When Ta replacing Ti (TaTi) in SnB₂TiO₆ (R3̄) (1/4 substitution) is calculated with r²SCAN, the doped-site bond distance d_avg, averaged over the 6 nearest neighbours is 1.980 Å.
When the BaCd₂ (110) surface (Imma) (4.4 Å thick film) is calculated with HSE (remark: doubtful: it includes the strain energy of another functional's geometry), the surface energy γ is 0.52 J/m2.
We ran GGA-PBEsol on Ce replacing Ti (CeTi) in anti-rutile Ti₂N (doped with 6.25% cerium) and found that its N(E) within ~0.4 eV of EF is 0.709 states/eV per atom.
When a (100) film of Fe2Pt2Ni5 (about 12 Å thick (on the ordered crystal's own axes), with Pd for the outermost Ni) is calculated with r²SCAN, the N(E) within ~0.2 eV of EF is 0.756 states/eV per atom, the DOS spin polarization near EF is -58.63 % and the maximum local spin moment is 3.146 μB.
We ran GGA-PBEsol on a neutral Cd vacancy (VCd) in SrPbCdO₂Cl₂ (Cm) (28-atom supercell, elemental reference states) (remark: doubtful) and found that its E_f is 4.35 eV.
When the (0001) surface of VRu3 (P63/mmc) (6.3 Å film) is calculated with r2SCAN+SOC, the work function φ is 4.68 eV.
We ran r²SCAN on Ba₄SnF₁₀ (I4/m) and found that its calculated minimum direct band gap is 5.243 eV.
We ran HISS on a two-dimensional crystal of PH₄Br (P4/nmm) (3 layers thick) and found that its VBM depth below vacuum is 8.25 eV.
We ran GGA-PBEsol on a thin film exposing the (100) face of MgCdZn₄O₆ (thickness ≈ 13 Å, indexed as {001} in the underlying tetragonal cell, Ni substituted for the outermost Zn) and found that its mean nearest-neighbour distance is 2.103 Å, its vertical height h between the lowest and highest atoms is 11.04 Å and its nearest-neighbor distance between a substituted site and the rest of the film is 2.076 Å.
When the HfNbTi₃C₅ (110) surface (I4mm) (8.8 Å thick film) is calculated with SevenNet-0 (machine-learned potential), the surface energy γ is 1.71 J/m2.
We ran SG4 on TaW₇ (P4̄m2) and found that its N(E) within ~0.4 eV of EF is 0.495 states/eV per atom and its alloy formation energy referenced to the Pm3̄n phases of tantalum and tungsten is -24.17 meV per atom.
When the beta-Pu₂O₃ (101̄1) surface (8.5 Å thick film) is calculated with GGA-PBEsol, the magnetic moment is 2.00 μB/atom.
When the HgZn₂S₃ (112̄0) surface (P3m1) (5.8 Å thick film) is calculated with r²SCAN, the VBM depth below vacuum is 6.13 eV.
We ran SevenNet-0 (machine-learned potential) on a neutral Te vacancy (VTe) (site 2 of 5) in Hg₂Zn₄SeTe₅ (P3m1) (48-atom supercell, elemental reference states) and found that its E_f is 1.15 eV.
When the Zr₆CuTe₂ (101̄0) surface (P6̄2m) (19.7 Å thick film) is calculated with optB88-vdW (remark: doubtful: it includes the strain energy of another functional's geometry), the surface energy γ is 1.33 J/m2.
We ran GGA-PBEsol on a neutral Se antisite on the Co site (SeCo) in MnCo₃Se₄ (P4̄3m) (32-atom simulation cell) and found that its N(E) within ~0.4 eV of EF is 0.830 states/eV per atom, its DOS spin polarization near EF is -4.85 %, its total spin moment per cell is 3.963 μB and its maximum local spin moment is 1.398 μB.
When Mg₅Zn₄Al₄ (I4/m) is calculated with r²SCAN, the heat of formation is -0.03 eV/atom.
When the (110) surface of RbTlS (C2/m) (16.8 Å film) is calculated with HSE, the electron affinity (EA) is 2.02 eV.
We ran BLYP on a neutral Ar interstitial in Hf6PdGa2 (P-62m) (27-atom cell, from the pure elements) (remark: doubtful: it includes the strain energy of another functional's geometry) and found that its E_f is 7.41 eV.
When Ca₃Mg₃In₂ (P6̄2m) is calculated with r²SCAN, the cell volume per atom is 29.5 A^3/atom.
We ran SevenNet-l3i5 (machine-learned potential) on a neutral Fe vacancy (VFe) (3-fold site) in Fe₁₂B₅Si (Immm) (36-atom supercell, elemental reference states) and found that its E_f is 1.72 eV.
We ran LDA+U on Mn replacing Ta (MnTa) in NiTa₂O₆ (P4₂/mnm) (1/8 substitution) (remark: doubtful: the moment doesn't fit the electron count, so bands are partly filled on this k-mesh) and found that its total spin moment per cell is 10.1 μB and its maximum local spin moment is 3.008 μB.
When the (11-20) surface of OsTlO3 (R-3) (10.9 Å film) is calculated with HSE, the VBM depth below vacuum is 4.35 eV.
When the (10-10) surface of CsIBr2 (R-3m) (7.4 Å film) is calculated with HSE12, the calculated Eg is 3.31 eV.
When monoclinic V₆C₅ (C2/m) is calculated with HSE, the N(E) within ~0.4 eV of EF is 0.355 states/eV per atom.
When Mn replacing Cr (MnCr) in CrHfCN (Cm) (1/8 substitution) is calculated with r2SCAN+rVV10, the calculated E_LUMO − E_HOMO is 0.000 eV.
We ran SevenNet-l3i5 (machine-learned potential) on ordered NaInAs₀.₅P₀.₅ (P1̄) and found that its bulk modulus K is 24 GPa.
We ran PBEsol+DMFT on Ge substituting for B in SrCu2B2O6 (I4/mcm) (1 in 8) (remark: not the ground state) and found that its maximum long-time d-shell magnetic moment in the paramagnetic phase is 0.854 μB and its maximum instantaneous local moment of a d shell is 0.952 μB.
When the VCoAs (001) surface (Pnma) (6.8 Å thick film) is calculated with GGA-PBEsol, the work function φ is 4.27 eV.
When a thin film exposing the (101̄0) face of Ca₂YGa₆ (approximately 13 Å in thickness, {11-20}-oriented in the parent hexagonal frame, cadmium in place of the outermost calcium) is calculated with LDA, the N(E) within ~0.2 eV of EF is 0.536 states/eV per atom.
We ran HSE on P replacing O (PO) (6-fold site) in Sr₆ZrO₈ (Fm3̄m) (doped with 12.5% phosphorus) and found that its calculated width of the largest electronic gap close to EF is 2.497 eV, its calculated E_LUMO − E_HOMO is 0.714 eV, its total spin moment per cell is 1 μB and its maximum local spin moment is 0.346 μB.
We ran HSEsol on vanadium replacing Ti in ordered Hf₀.₅Ti₀.₅Se₂ (P2/m) (1/4 substitution) and found that its total spin moment per cell is 1.709 μB and its maximum local spin moment is 1.830 μB.